First-principles data

Task: estimate the DFT-r2SCAN result for Hf (Fmm2).
Answer: volume-normalised absorption cross-section of a small spherical particle in water over 400–700 nm 15 μm²/μm³ and volume-normalised absorption cross-section of a small spherical particle in water over 700–1350 nm 5.2 μm²/μm³

Q: What does DFT-r2SCAN give for GaIrY2 (P21/m, #11)?
A: The volume-normalised absorption cross-section of a small spherical particle in water over 400–700 nm is 21 μm²/μm³ and the volume-normalised absorption cross-section of a small spherical particle in water over 700–1350 nm is 6.5 μm²/μm³.

Q: What does DFT-r2SCAN give for Pd3IrLa2Ge4 (P4mm, #99)?
A: The volume-normalised absorption cross-section of a small spherical particle in water over 400–700 nm is 24 μm²/μm³ and the volume-normalised absorption cross-section of a small spherical particle in water over 700–1350 nm is 6.2 μm²/μm³.

Q: What does DFT-r2SCAN give for RhLi2H4 (I4/mmm, #139)?
A: The volume-normalised absorption cross-section of a small spherical particle in water over 400–700 nm is 45 μm²/μm³ and the volume-normalised absorption cross-section of a small spherical particle in water over 700–1350 nm is 11 μm²/μm³.

Q: What does DFT-r2SCAN give for AlCo2Gd2 (Immm, #71)?
A: The volume-normalised absorption cross-section of a small spherical particle in water over 400–700 nm is 17 μm²/μm³ and the volume-normalised absorption cross-section of a small spherical particle in water over 700–1350 nm is 5.3 μm²/μm³.

Task: estimate the DFT-r2SCAN result for Y2NiPt3Si4 (P-4m2).
Answer: volume-normalised absorption cross-section of a small spherical particle in water over 400–700 nm 20 μm²/μm³ and volume-normalised absorption cross-section of a small spherical particle in water over 700–1350 nm 7.6 μm²/μm³

Q: What does DFT-r2SCAN give for Hf5ZrIn6 (Immm)?
A: The volume-normalised absorption cross-section of a small spherical particle in water over 400–700 nm is 14 μm²/μm³ and the volume-normalised absorption cross-section of a small spherical particle in water over 700–1350 nm is 6.9 μm²/μm³.

Q: What does r2SCAN+rVV10 give for AgCuSrSb2 (I-4m2, #119)?
A: The volume-normalised absorption cross-section of a small spherical particle in water over 400–700 nm is 12 μm²/μm³ and the volume-normalised absorption cross-section of a small spherical particle in water over 700–1350 nm is 5.5 μm²/μm³.

Task: estimate the r2SCAN+rVV10 result for La8Ge3Se4S (R-3m).
Answer: volume-normalised absorption cross-section of a small spherical particle in water over 400–700 nm 15 μm²/μm³ and volume-normalised absorption cross-section of a small spherical particle in water over 700–1350 nm 8.1 μm²/μm³

Task: estimate the r2SCAN+rVV10 result for La4SbTeS2 (Imma, #74).
Answer: volume-normalised absorption cross-section of a small spherical particle in water over 400–700 nm 14 μm²/μm³ and volume-normalised absorption cross-section of a small spherical particle in water over 700–1350 nm 18 μm²/μm³

Q: What does DFT-r2SCAN give for BaPtIn2Sn (I4mm)?
A: The volume-normalised absorption cross-section of a small spherical particle in water over 400–700 nm is 19 μm²/μm³ and the volume-normalised absorption cross-section of a small spherical particle in water over 700–1350 nm is 6.6 μm²/μm³.

Task: estimate the DFT-r2SCAN result for AgCu2Mg (Pmmn, #59).
Answer: volume-normalised absorption cross-section of a small spherical particle in water over 400–700 nm 26 μm²/μm³ and volume-normalised absorption cross-section of a small spherical particle in water over 700–1350 nm 1.4 μm²/μm³